{"compound": "Rh2HfMg", "space_group": "Fm-3m", "method": "r2SCAN", "rms displacement along one axis at 298 K (Mg) [Å]": 0.073, "rms displacement along one axis at 298 K (Hf) [Å]": 0.062, "rms displacement along one axis at 298 K (Rh) [Å]": 0.064}
{"compound": "Ti4AlN3 MAX phase", "method": "r2SCAN", "rms displacement along one axis at 298 K (Al) [Å]": 0.076, "rms displacement along one axis at 298 K (Ti) [Å]": 0.053, "rms displacement along one axis at 298 K (N) [Å]": 0.057}
{"compound": "Ca6Se5S", "space_group": "C2/m", "method": "r2SCAN+rVV10", "rms displacement along one axis at 298 K (Ca) [Å]": 0.094, "rms displacement along one axis at 298 K (Se) [Å]": 0.088, "rms displacement along one axis at 298 K (S) [Å]": 0.091}
{"compound": "MnF4", "space_group": "P21/c", "method": "r2SCAN+U+rVV10", "rms displacement along one axis at 298 K (Mn) [Å]": 0.099, "rms displacement along one axis at 298 K (F) [Å]": 0.128}
{"compound": "YRu2P2", "space_group": "I4/mmm", "method": "r2SCAN", "rms displacement along one axis at 298 K (Y) [Å]": 0.074, "rms displacement along one axis at 298 K (Ru) [Å]": 0.058, "rms displacement along one axis at 298 K (P) [Å]": 0.063}
{"compound": "atacamite (Cu2O3H3Cl)", "method": "r2SCAN", "rms displacement along one axis at 298 K (Cu) [Å]": 0.097, "rms displacement along one axis at 298 K (O) [Å]": 0.103, "rms displacement along one axis at 298 K (H) [Å]": 0.160, "rms displacement along one axis at 298 K (Cl) [Å]": 0.121}
{"compound": "SnTl3K3O8", "space_group": "R-3m", "method": "r2SCAN", "rms displacement along one axis at 298 K (K) [Å]": 0.123, "rms displacement along one axis at 298 K (Tl) [Å]": 0.083, "rms displacement along one axis at 298 K (Sn) [Å]": 0.072, "rms displacement along one axis at 298 K (O) [Å]": 0.090}
{"compound": "Sr2AlO4", "space_group": "I4/mmm", "method": "r2SCAN", "rms displacement along one axis at 298 K (Sr) [Å]": 0.075, "rms displacement along one axis at 298 K (Al) [Å]": 0.066, "rms displacement along one axis at 298 K (O) [Å]": 0.083}
{"compound": "Pa4MgO10", "space_group": "I4/m", "method": "r2SCAN", "rms displacement along one axis at 298 K (Mg) [Å]": 0.152, "rms displacement along one axis at 298 K (Pa) [Å]": 0.055, "rms displacement along one axis at 298 K (O) [Å]": 0.085}
{"compound": "TaCa3N3", "space_group": "Cmcm", "method": "r2SCAN", "rms displacement along one axis at 298 K (Ca) [Å]": 0.085, "rms displacement along one axis at 298 K (Ta) [Å]": 0.065, "rms displacement along one axis at 298 K (N) [Å]": 0.091}
{"compound": "Ba4TeSeI2", "space_group": "P2/m", "method": "r2SCAN+rVV10", "rms displacement along one axis at 298 K (Ba) [Å]": 0.121, "rms displacement along one axis at 298 K (Te) [Å]": 0.116, "rms displacement along one axis at 298 K (Se) [Å]": 0.120, "rms displacement along one axis at 298 K (I) [Å]": 0.128}
{"compound": "CrCsCl3", "space_group": "C2/c", "method": "r2SCAN+U+rVV10", "rms displacement along one axis at 298 K (Cs) [Å]": 0.166, "rms displacement along one axis at 298 K (Cr) [Å]": 0.132, "rms displacement along one axis at 298 K (Cl) [Å]": 0.145}
{"compound": "SrYO4B", "space_group": "Pnma", "method": "r2SCAN", "rms displacement along one axis at 298 K (Sr) [Å]": 0.079, "rms displacement along one axis at 298 K (Y) [Å]": 0.072, "rms displacement along one axis at 298 K (B) [Å]": 0.077, "rms displacement along one axis at 298 K (O) [Å]": 0.090}
{"compound": "Y3HfN4", "space_group": "Cmmm", "method": "r2SCAN", "rms displacement along one axis at 298 K (Y) [Å]": 0.054, "rms displacement along one axis at 298 K (Hf) [Å]": 0.057, "rms displacement along one axis at 298 K (N) [Å]": 0.066}
{"compound": "Sr2HoSbO6", "space_group": "P21/c", "method": "r2SCAN", "rms displacement along one axis at 298 K (Sr) [Å]": 0.085, "rms displacement along one axis at 298 K (Ho) [Å]": 0.059, "rms displacement along one axis at 298 K (Sb) [Å]": 0.051, "rms displacement along one axis at 298 K (O) [Å]": 0.089}
{"compound": "ScCuBaTe2Se", "space_group": "Cmcm", "method": "r2SCAN+rVV10", "rms displacement along one axis at 298 K (Ba) [Å]": 0.104, "rms displacement along one axis at 298 K (Cu) [Å]": 0.129, "rms displacement along one axis at 298 K (Sc) [Å]": 0.102, "rms displacement along one axis at 298 K (Te) [Å]": 0.094, "rms displacement along one axis at 298 K (Se) [Å]": 0.094}